First-principles data

compound; symmetry; functional; energy offset between the first and second valence bands [eV]
C14H12F2N2O3; P-1; r2SCAN+rVV10; 0.01
C14H4N2O8Pb2; C2/c; r2SCAN+rVV10; 0.00
In2TeS5; P1; r2SCAN+rVV10; 0.12
BaCa2O3; P-3m1; DFT-r2SCAN; 0.06
Rb2NaCdCl5; Cmc21; r2SCAN+rVV10; 0.00
Ag2Hf(PO4)2; P-3; DFT-r2SCAN; 0.00
RbHg2GaF8; P-1; DFT-r2SCAN; 0.12
K2AgCdCl5; Cmc21; r2SCAN+rVV10; 0.00